Calculated properties

According to Boltzmann equation in r²SCAN, with Ag's mass set to 63.5, pirquitasite (silver zinc tin sulfide) (I$\bar{4}$, tetragonal) (temperature: 300, grain: 20, mass of: Ag, mass: 63.5) has a wave-like tunneling fraction of the lattice thermal conductivity at 300 K from the Boltzmann transport equation in r2SCAN with the mass of one element altered of 11.29 %, a four-phonon contribution to the total scattering rate of heat-carrying phonons at 300 K with one element's mass modified (BTE, r2SCAN) of 35.5 %, a κ-weighted median phonon MFP at 300 K with mass substitution on one element (Boltzmann transport, r2SCAN meta-GGA) of 18.8 nm, a κ$_{L}$ along a at 300 K (BTE, r2SCAN, one element's mass modified) of 1.22 W/(m K), a b-direction κ$_{ph}$ at 300 K from the Peierls–Boltzmann equation at the r²SCAN level, with one element assigned a different atomic mass of 1.22 W/(m K) and a c-axis lattice thermal conductivity at 300 K from the Boltzmann transport equation in r2SCAN with the atomic mass of one element altered of 1.17 W/(m K). At the Boltzmann equation in r²SCAN, with Ca's mass set to 112.4 level, CaCd4O5 (I4/m) (temperature: 300, mass of: Ca, mass: 112.4) shows a wave-like tunneling fraction of the lattice thermal conductivity at 300 K from the Boltzmann transport equation in r2SCAN with the mass of one element altered of 5.62 %, a four-phonon contribution to the total scattering rate of heat-carrying phonons at 300 K with one element's mass modified (BTE, r2SCAN) of 15.1 %, a κ-weighted median phonon MFP at 300 K with mass substitution on one element (Boltzmann transport, r2SCAN meta-GGA) of 75.2 nm, a κ$_{L}$ along a at 300 K (BTE, r2SCAN, one element's mass modified) of 9.96 W/(m K), a b-direction κ$_{ph}$ at 300 K from the Peierls–Boltzmann equation at the r²SCAN level, with one element assigned a different atomic mass of 9.96 W/(m K) and a c-axis lattice thermal conductivity at 300 K from the Boltzmann transport equation in r2SCAN with the atomic mass of one element altered of 9.33 W/(m K). According to Boltzmann equation in r²SCAN, with Bi's mass set to 45, BiScO4 (P2/c) (temperature: 300, mass of: Bi, mass: 45.0) has a wave-like tunneling fraction of the lattice thermal conductivity at 300 K from the Boltzmann transport equation in r2SCAN with the mass of one element altered of 3.07 %, a four-phonon contribution to the total scattering rate of heat-carrying phonons at 300 K with one element's mass modified (BTE, r2SCAN) of 3.2 %, a κ-weighted median phonon MFP at 300 K with mass substitution on one element (Boltzmann transport, r2SCAN meta-GGA) of 39.8 nm, a κ$_{L}$ along a at 300 K (BTE, r2SCAN, one element's mass modified) of 14.22 W/(m K), a b-direction κ$_{ph}$ at 300 K from the Peierls–Boltzmann equation at the r²SCAN level, with one element assigned a different atomic mass of 13.49 W/(m K) and a c-axis lattice thermal conductivity at 300 K from the Boltzmann transport equation in r2SCAN with the atomic mass of one element altered of 15.44 W/(m K). According to Boltzmann equation in r²SCAN, with Hg's mass set to 65, In$_{2}$HgO$_{4}$ (Fd$\bar{3}$m, cubic) (temperature: 300, grain: 20, mass of: Hg, mass: 65.0) has a wave-like tunneling fraction of the lattice thermal conductivity at 300 K from the Boltzmann transport equation in r2SCAN with the mass of one element altered of 6.99 %, a four-phonon contribution to the total scattering rate of heat-carrying phonons at 300 K with one element's mass modified (BTE, r2SCAN) of 11.2 %, a κ-weighted median phonon MFP at 300 K with mass substitution on one element (Boltzmann transport, r2SCAN meta-GGA) of 81.0 nm, a κ$_{L}$ along a at 300 K (BTE, r2SCAN, one element's mass modified) of 6.91 W/(m K), a b-direction κ$_{ph}$ at 300 K from the Peierls–Boltzmann equation at the r²SCAN level, with one element assigned a different atomic mass of 6.91 W/(m K) and a c-axis lattice thermal conductivity at 300 K from the Boltzmann transport equation in r2SCAN with the atomic mass of one element altered of 6.91 W/(m K).